Computed values

At the DFT (PBEsol) level, the hafnium niobium oxide Hf3NbO8 [Cmmm] ([001] axis strained uniaxially by -2%) (remark: doubtful: a missing or small moment may come from starting with too little spin, or none) shows a density of electronic states g(E) within roughly 0.4 eV on either side of the Fermi level of 0.403 states/eV per atom.

According to rMGGAC, ordered ZrS1.25Se0.5Te0.25 [P3m1] (remark: doubtful: the average over energy may be far from the value at the Fermi level itself, and can even change the other way) has a density of electronic states g(E) within roughly 0.4 eV on either side of the Fermi level of 0.371 states/eV per atom.

At the DFT (PBEsol) level, monoclinic BiMnO3 [C2/c] (treated as non-magnetic) shows a density of electronic states g(E) within roughly 0.4 eV on either side of the Fermi level of 1.041 states/eV per atom and an energy relative to the FM-initialized state of 1029 meV per Mn atom.

According to DFT (PBEsol), Co3GeSi [Cmcm] (collinear AFM, moments changing sign from one (100) plane to the next) has a density of electronic states g(E) within roughly 0.4 eV on either side of the Fermi level of 0.921 states/eV per atom, a maximum local spin moment of 0.001 Bohr magnetons and an E − E(FM start) of 13.09 meV per Co atom.

According to r2SCAN meta-GGA, the gold copper oxide Au2Cu2O3 [I41/amd] (remark: doubtful) has a density of electronic states g(E) within roughly 0.4 eV on either side of the Fermi level of 0.213 states/eV per atom and a maximum local spin moment of 0.603 Bohr magnetons.

According to DFT (PBEsol), CoNi4Fe3 [I4/mmm] (remark: doubtful) has a density of electronic states g(E) within roughly 0.4 eV on either side of the Fermi level of 0.821 states/eV per atom, a spin polarization near the Fermi level of -36.75 % and a maximum local spin moment of 2.723 Bohr magnetons.

According to DFT (PBEsol), ordered YNi4Si0.5Ge0.5 [Immm] ((001) biaxial strain, ε_∥ = +2%, ε_⊥ = 0) has a density of electronic states g(E) within roughly 0.4 eV on either side of the Fermi level of 0.675 states/eV per atom, an E_strain of 12.16 meV/atom and a mean in-plane stress (negative in compression) of 6.943 GPa.

According to mBEEF, Mn8Co10NiPd [I4/mmm] (at 7.5 GPa) has a density of electronic states g(E) within roughly 0.4 eV on either side of the Fermi level of 0.757 states/eV per atom, a spin polarization near the Fermi level of 41.31 % and a maximum local spin moment of 2.993 Bohr magnetons.

At the r²SCAN+rVV10 level, Ti2NbNi3Cu3Al3 [Imm2] (at 20 GPa) shows a density of electronic states g(E) within roughly 0.4 eV on either side of the Fermi level of 0.311 states/eV per atom.

At the mBEEF level, Mn3Pb [P4mm] shows a density of electronic states g(E) within roughly 0.4 eV on either side of the Fermi level of 0.750 states/eV per atom and a maximum local spin moment of 3.992 Bohr magnetons.

At the DFT (PBEsol) level, intermetallic ZrNbCu2Sn4 [Cm] (at 8 GPa) shows a density of electronic states g(E) within roughly 0.4 eV on either side of the Fermi level of 0.313 states/eV per atom.

At the r2SCAN meta-GGA level, TaGeNi12Ga2 [I4/mmm] ((001) biaxial strain, ε_∥ = -4.5%, ε_⊥ = 0) shows a density of electronic states g(E) within roughly 0.4 eV on either side of the Fermi level of 0.646 states/eV per atom, an E_strain of 74.96 meV/atom and a mean in-plane stress (negative in compression) of -26.56 GPa.